Computed values

crystal	case	functional	remark	result
gas-phase reaction SnCl4 + NH3 → SnCl3(NH2) + HCl	-	CCSD(T)//PBE0-D3(BJ)	not checked against measurements; the saddle lies below the separated products; the barrier from the reactants' complex may be much higher	H_TS − ΣH(separated reactants) at 298 K, one step 62.3 kJ mol⁻¹
alpha-quartz silica	(C_Si–B_Si) defect complex, charge-state-specific ground-state geometry	HSE06	the pair may not be bound; not checked against measurements	V_rel (q = -1, E_F = VBM) -53.7 Å^3; Ω_rel for q = -1 with E_F at the conduction-band minimum -70.5 Å^3; change in formation energy per unit tensile biaxial strain in the (001) plane for charge state -1 with the Fermi level at the valence band maximum 180 meV/%; lowest slope of formation energy vs. tensile strain among defect orientations, uniaxial stress along [100], charge -1, Fermi level at the valence band maximum 61 meV/%; max ∂E_form/∂ε for [100] uniaxial stress, tension positive, maximum taken over orientations, charge state q = -1, ε_F = VBM 116 meV/%
α-Al2O3(0001) (initially bare) after replacement of 7.3 O/nm² with 2 Cl per O	surface area of 1.37 nm² per cell	r2SCAN+rVV10	a rebuilt layer, which a real surface needn't reach	mean Bader charge of lifted surface Al bonded to 4 Cl from the added atoms, before modification 2.57 e; mean Bader charge after the modification, lifted surface Al bonded to 4 Cl of the added atoms 2.47 e
the aqueous reaction H3PO4 + SiF3(OGe(OH)3) → SiF3(OP(O)(OH)2) + Ge(OH)4	undissociated molecules at 1 mol/L in pure water, no explicit solvent	ωB97M-V/SMD//B3LYP-D4	checked against only a few measurements	Gibbs free energy of reaction at 25 °C 21.0 kJ mol⁻¹; electronic reaction energy 22.5 kJ mol⁻¹